Computed values

BEEF-vdW run on BaGd2NiO5 (Immm) finished: largest on-site spin moment = 6.761 μ_B
DFT (r2SCAN) run on TaTi3C2Al2 (Pmm2) finished: E_f = -0.2 eV per atom